Compound	Symmetry	Functional	Remark	Intrinsic thermopower at 300 K with a scattering rate proportional to the density of states [μV K⁻¹]	Intrinsic thermopower at 600 K with a scattering rate proportional to the density of states [μV K⁻¹]	Intrinsic thermopower at 900 K with a scattering rate proportional to the density of states [μV K⁻¹]
Ca3Al2Ge2	Immm	r2SCAN + SOC	The undoped crystal's own electrons and holes change the coefficient by 10 μV/K or more up to 10²¹ per cm³ at 300 K, up to 10²¹ at 600 K and up to 10²¹ at 900 K, and the second set's often at heavier doping and lower temperature too. Those values, of which some even have their sign reversed, hang on the overlap, and on giving electrons and holes the same relaxation time. r2SCAN can close a real gap. HSE06 gives these bands no gap	-9	-12	-9